Computed values

Within PBEsol+SOC, the (001) surface plane of LiUN<sub>2</sub> in I4<sub>1</sub>/amd (13.8-Å-thick slab) (remark: doubtful) is found to have a magnetic moment of 0.14 μB/atom.
Within HSE06, the neutral aluminum vacancy in Mn<sub>2</sub>Au<sub>3</sub>Al in P4mm (pure-element reservoirs, 24-atom supercell) (remark: doubtful: it includes the strain energy of another functional's geometry) is found to have a defect formation enthalpy ΔH<sub>f</sub> of 0.74 eV.
The (110) surface plane of CaCuAs in I4<sub>1</sub>md (7.2-Å-thick slab) was studied in r2SCAN+D3(BJ)-ATM+SOC (remark: doubtful: it includes the strain energy of another functional's geometry), where its surface energy equals 1.01 J/m^2.
Rb2NaRuF6 in Fm-3m was studied in LDA, where its density of states within about 0.4 eV of the Fermi energy equals 0.484 states/eV per atom, its spin polarization ratio near the Fermi energy equals -71.37 % and its largest local spin magnetic moment μ<sub>spin</sub> equals 0.772 μB.